First-principles data

According to SevenNet-l3i5 (machine-learned potential), a Pd_Zn^0 center (8-fold site) in tetragonal HfPdZn4 intermetallic (space group P4/mmm, tetragonal) (24-atom simulation cell, with respect to the elemental phases) (remark: doubtful: it relaxed to a cell whose proportions differ from the given one's by over 8%) has a formation energy E_f of -0.44 eV. According to DFT (PBEsol), a Ta_Ru^0 center in cubic Ta3Ru intermetallic (space group Fm-3m, cubic) (Ru-rich case, periodic cell with 32 atoms) has a formation energy E_f of 0.80 eV. According to DFT (PBEsol), a neutral Si vacancy (site 1 of 3) in TiSi5C6 (space group R3) (48-atom cell, from the pure elements) has a formation energy E_f of 8.09 eV. According to BEEF-vdW, a neutral In vacancy in Sc6In2N (space group Fm-3m) (36-atom cell, from the pure elements) (remark: doubtful: it includes the strain energy of another functional's geometry) has a formation energy E_f of 3.55 eV.